At the r²SCAN level, Pd7Cu4Ga (P-3m1) shows a Cu–Cu nearest-neighbor distance of 2.45 Å, a Pd–Ga nearest-neighbor distance of 2.46 Å and a Pd–Cu nearest-neighbor distance of 2.54 Å.

According to r²SCAN, HfNbCAs (P6$_{3}$mc, No. 186) has a real part of the relative permittivity at 633 nm of 0.42 and an ε$_{2}$ at 633 nm of 18.

At the r²SCAN level, BaAg$_{4}$In (F$\bar{4}$3m, No. 216) shows a plasma frequency of 4.49 eV, an RMS Fermi velocity of 6.43 ×10⁵ m/s and a ρ$_{0λ}$ product of 16.0 ×10⁻¹⁶ Ω m².

According to r²SCAN, Ag3Sb (Pmmn) has an elastic modulus c$_{44}$ of 12.0 GPa, an elastic modulus c$_{55}$ of 24.5 GPa and an elastic modulus c$_{66}$ of 24.0 GPa.